Relaxed structures from a DFT study of the reaction Si2Cl6* → SiCl2SiCl3* + Cl* on Si-terminated Mo3Si(110) precovered with 3.0 PF3 per nm²

They can include metastable forms and reference structures, such as a clean host or a free molecule. Learned potentials proposed many of the starting structures, and made any amorphous part.

A slab (F12Mo48P4Si24), relaxed in rev-vdW-DF2 with the first 32 atoms held:
88
Lattice="11.9807 0 0 -3.9936 11.2955 0 0 0 25" pbc="T T F"
Si 5.99 0 6
Si 9.984 1.412 6
Si 1.997 2.824 6
Si 5.99 4.236 6
Si -1.997 5.648 6
Si 1.997 7.06 6
Si 5.99 8.472 6
Si -1.997 9.884 6
Mo 0.499 0.706 6.865
Mo 3.494 0.706 6.865
Mo -0.499 3.53 6.865
Mo 8.486 3.53 6.865
Mo 4.493 6.354 6.865
Mo 7.488 6.354 6.865
Mo 0.499 9.178 6.865
Mo 3.494 9.178 6.865
Mo 7.987 0.706 7.729
Mo 5.99 2.118 7.729
Mo 3.994 3.53 7.729
Mo 1.997 4.942 7.729
Mo 0 6.354 7.729
Mo -1.997 7.766 7.729
Mo 7.987 9.178 7.729
Mo 5.99 10.589 7.729
Mo 1.498 2.118 8.594
Mo 10.483 2.118 8.594
Mo 6.489 4.942 8.594
Mo 9.485 4.942 8.594
Mo 2.496 7.766 8.594
Mo 5.491 7.766 8.594
Mo -1.498 10.589 8.594
Mo 1.498 10.589 8.594
Si 0.013 0.004 9.432
Si 3.988 1.407 9.442
Si 7.986 2.837 9.433
Si -0.006 4.227 9.44
Si 3.989 5.653 9.443
Si 7.984 7.053 9.442
Si 0.007 8.469 9.443
Si 3.991 9.88 9.429
Mo 9.422 0.617 10.311
Mo 6.521 0.812 10.314
Mo 5.401 3.473 10.309
Mo 2.577 3.581 10.313
Mo 1.441 6.274 10.313
Mo -1.477 6.447 10.313
Mo -2.519 9.074 10.31
Mo 6.579 9.243 10.314
Mo 5.983 6.35 11.149
Mo 4.01 7.787 11.144
Mo 2.011 9.2 11.144
Mo -0.002 10.581 11.149
Mo 1.995 0.69 11.165
Mo -0.003 2.107 11.151
Mo 9.975 3.523 11.151
Mo 7.973 4.934 11.164
Mo 0.414 4.821 12.032
Mo 7.553 2.208 12.069
Mo 4.463 10.547 12.129
Mo 7.551 10.681 12.069
Mo 4.397 1.972 12.245
Mo 8.381 7.627 12.246
Mo 3.575 5.082 12.258
Mo -0.394 7.889 12.259
Si 1.964 7.012 12.63
Si 6.064 0.053 12.667
Si 9.94 1.349 12.687
Si 2.04 2.926 12.668
Si 5.927 4.129 12.667
Si -1.915 5.722 12.668
Si 6.016 8.559 12.667
Si -2.076 9.788 12.667
P 4.294 1.596 14.605
P 3.636 5.435 14.627
P 8.061 7.404 14.605
P -0.08 8.064 14.627
F 3.841 0.155 15.079
F 6.859 6.49 15.079
F 3.961 6.9 15.133
F 1.196 8.853 15.134
F 5.565 1.745 15.53
F 3.282 2.385 15.537
F 4.694 4.7 15.549
F 2.373 5.168 15.53
F 9.146 6.72 15.538
F 0.084 6.783 15.53
F 7.772 8.65 15.53
F -1.123 8.821 15.548
